DFT results

Within r2SCAN meta-GGA, CsIn(HPO4)2 (space group #2) is found to have a distance to the next valence band of 0.00 eV.